Computed values

Formula & Case & Method & Ta–O(ligand) distance (mean) [Å] & Average Ta–O distance to the hydroxo ligands [Å] & n$_{HB}$ donated to outer-shell waters & Total number of HBs accepted from the outer solvating waters \\
\hline
[Ta(O$_2$)(OH)$_5$]2- in aqueous media & pentagonal bipyramidal, singlet, ligand bound by 2 O; ligand, in any protonation state: peroxide & B3LYP-D4/C-PCM with 12 explicit outer waters & 2.040 & 2.046 & 2 & 10 \\